DFT results

We ran r2SCAN on CaMg5As4 (P-3m1, trigonal) (evaluated at temperature T = 600 K) and found that its percentage ratio of third-order to harmonic forces under classical thermal sampling is 28, its Γ_4ph as a percentage of Γ_total for heat-carrying phonons is 24 and its percentage contribution of tunneling to thermal conductivity is 24.

We ran r2SCAN on FeCoAl12 (Amm2, orthorhombic) and found that its root mean square electron velocity on the Fermi surface is 0.46 ×10⁶ m/s, its electron–phonon coupling-weighted log-average phonon energy ħω_log is 18 meV, its ħω̄_2 is 27 meV, its EPC constant λ × second moment of the phonon energy ⟨ω²⟩ is 280 meV², its phonon energy at 50% of the integrated e-ph coupling strength λ is 23 meV and its high-energy cut-off of the phonon spectrum is 58 meV.

We ran r²SCAN+rVV10 and HSE06 on NbI3 (C2/m, monoclinic) (remark: has imaginary modes) and found that its ε_inf is 6.29, its index of refraction is 2.51, its Δn is 0.750, its sub-bandgap reflectance is 0.185, its electronic polarizability is 22.1 Å³ per formula unit and its maximum polar LO phonon wavenumber is 212 cm-1.

When La2TiVO6 (P21/c, monoclinic) (evaluated at temperature T = 300 K) is calculated with r²SCAN+U, the phonon frequency at 50% of cumulative κ_lat (grain size 100 nm) is 65 cm-1 and the phonon frequency at 90% of cumulative κ_lat (grain size 100 nm) is 247 cm-1.